Calculated properties

At the HSE06-D3(BJ)//r2SCAN+rVV10 level, the reaction Hf(CH3)* + F* + Al(CH3)3(g) → Hf(CH3)2* + AlF(CH3)2(g) at a top Hf atom (originally bonded to 6 F) on HfF₄(100) slab (A = 1.52 nm² per surface cell) (remark: not checked against measurements) shows a reaction energy of the ligand uptake step of 0.44 eV. At the PBEsol + non-self-consistent spin-orbit coupling on rescaled r2SCAN geometries level, a free-standing 0.59 nm diameter [110] nanowire of cubic RhSi [P2₁3, No. 198] (14 atoms per unit cell, composition Rh₇Si₇, T = 300 K, transport along the wire axis) (remark: not checked against measurements) shows a ballistic quantum conductance at ΔEF = -0.2 eV of 0.663 G₀, a ballistic quantum conductance at ΔEF = -0.1 eV of 1.01 G₀, a ballistic quantum conductance at ΔEF = +0.1 eV of 1.26 G₀ and a ballistic quantum conductance at ΔEF = +0.2 eV of 1.56 G₀. At the transition-state theory on optB88-vdW//r2SCAN+rVV10 level, the reaction Ru(tmm)(CO)3 → Ru(tmm)(CO)2* + CO (Ru(tmm)(CO)3 = tricarbonyl(trimethylenemethane)ruthenium) at a full inhibitor layer of (dimethylamino)trimethylsilane (bound by SiMe3(NMe2) + H* → SiC3H9* + C2H7N; 3.4 per nm²) on amorphous InGaZnO4 with 6.9 OH per nm² (1.16 nm² cell, gas at 10 Pa) (remark: not checked against measurements; a structure isn't fully relaxed; from a constrained structure, not a true saddle; one patch of a glass that a learned potential made; the slab has a lower form; with estimated vibrations) shows a log10(k/s⁻¹) from the adsorbed state at 250 °C of -23.9. At the HSE06 level, In substituting for B in free-standing single-layer h-BN (remark: such values missed their lab check) shows an acceptor level (0/1-) above Ev of 3.11 eV and a (0/-1) transition level referenced to vacuum of -3.45 eV.